{"formula": "Mg₂SrGe", "sg": "P4/nmm, tetragonal", "xc": "r2SCAN meta-GGA", "unscreened free-carrier plasma energy ħω_p [eV]": 3.01, "smallest eigenvalue of the unscreened plasma frequency tensor [eV]": 0.85, "ħω of the lowest plasmon [eV]": 11.89, "solar absorptance at zero transmittance [%]": 49, "luminous transmittance T_lum for a 10 nm thin film [%]": 17, "spectral width of the hyperbolic regime [eV]": 0.17}
{"formula": "Ba3Cu2P4", "sg": "C2/m", "xc": "r2SCAN meta-GGA", "reflectance at 450 nm [%]": 35, "reflectance at 550 nm [%]": 34, "reflectance at 633 nm [%]": 33, "reflectance at 650 nm [%]": 33}
{"formula": "AmCe₂N₃", "sg": "Immm, orthorhombic", "xc": "r2SCAN meta-GGA", "intraband plasma frequency [eV]": 1.45, "vF,rms [×10⁵ m/s]": 1.01, "product of electrical resistivity ρ and carrier mean free path λ [×10⁻¹⁶ Ω m²]": 30.4, "smallest principal plasma frequency [eV]": 0.63, "maximum plasma energy ħω_p [eV]": 2.17, "resistivity scaling figure of merit ρλ for the best axis [×10⁻¹⁶ Ω m²]": 13.3}
{"formula": "Ga₄Ag₃", "sg": "C2/m, monoclinic", "xc": "r2SCAN meta-GGA", "nearest-neighbour spacing d(Ga–Ga) [Å]": 2.48, "nearest-neighbour Ag–Ga distance [Å]": 2.62}
{"formula": "In₃Pd₂Ba₃", "sg": "Cmcm, orthorhombic", "xc": "r2SCAN meta-GGA", "resistivity × MFP, worst axis [×10⁻¹⁶ Ω m²]": 57.6}
{"formula": "Ca₂GeAs₂", "sg": "P2₁/c, monoclinic", "xc": "r2SCAN meta-GGA", "single-crystal elastic constant C46 [GPa]": -5.9}
{"formula": "SnRu₂Y₂", "sg": "C2/c, monoclinic", "xc": "r2SCAN meta-GGA", "zz component of the Sn electric-field-gradient tensor in its principal axis system [×10²¹ V/m²]": -14.2, "EFG asymmetry parameter η at the Sn site": 0.06}
{"formula": "SnIn₃Pd", "sg": "C2/m, monoclinic", "xc": "r2SCAN meta-GGA", "volume-normalized absorption cross section of a small nanosphere in water (400–700 nm) [μm²/μm³]": 10, "volume-normalized absorption cross section of a small nanosphere in water (700–1350 nm) [μm²/μm³]": 2.6}